| crystal | symmetry | system | theory | remark | mean electron mass [electron masses] | measured |
|---|---|---|---|---|---|---|
| SnC7 | P-43m | on the lattice of GeC7 | PBE+D3(BJ) | doubtful | 0.47 | - |
| AgAuS | Cmcm | - | LDA | doubtful: the gap is so narrow that the bands may be inverted | 0.06 | - |
| NaCa2Ta3O10 | P4/mmm | - | PW91 | - | 0.43 | - |
| rock-salt AgCl | Fm-3m | -0.75% uniaxial strain along [110] | GFN1-xTB (tight binding) | - | 0.74 | unstrained AgCl (Fm-3m): electron mass 0.41 m_e (polaron) |
| MgAl2HfO6 | P4/mmm | - | r²SCAN+rVV10 | doubtful | 0.69 | - |
| InGaAl2S5O | P1 | - | PBEsol | - | 0.20 | - |
| GeF2 | P212121 | - | PBE | - | 1.21 | - |
| InNbO4 | Cmmm | - | PBEsol | - | 0.63 | - |
| Y2Al3BN6 | Cm | - | PBE | - | 0.47 | - |
| SnS | - | freestanding sheet | LDA | doubtful | 0.15 | - |
| Pb3Hf2TiO9 | Pm | - | r²SCAN | - | 1.33 | - |
| MgTeO4 | Cmcm | - | LDA | - | 0.38 | - |
| Ga3AlAs3Sb | Pmm2 | - | PBEsol | - | 0.03 | - |
| Sr2HfTiO6 | Amm2 | -0.8% biaxial strain in the (001) plane | PBE | doubtful | 2.32 | - |
| HfZr3O8 | Amm2 | +0.5% biaxial strain in the (010) plane | rSCAN | - | 0.89 | - |
| PbGeSSe | Pmc21 | -1.5% biaxial strain in the (010) plane, other dimensions held | PBEsol | doubtful | 0.20 | - |
| LiInS2 | P3m1 | - | PBEsol | - | 0.17 | - |
| Sr2AlNbO6 | P4/mmm | - | PW91 | - | 0.41 | - |
| HfSn3O8 | Cmmm | at 4.5 GPa | r²SCAN | - | 0.24 | - |
| BaPbZr2O6 | Pmm2 | -1.5% biaxial strain in the (100) plane | PBEsol | - | 0.71 | - |
| In2Ga2SSe3 | - | freestanding sheet | RPBE | - | 0.23 | - |
| Cu2ScAlO4 | P-3m1 | - | PBEsol+U | - | 0.55 | - |
| Ga4Al2P3Sb3 | P-4m2 | - | PBE | doubtful: the gap is so narrow that the bands may be inverted | 0.05 | - |
| AlInGa2O6 | R3 | - | PBE | - | 0.24 | - |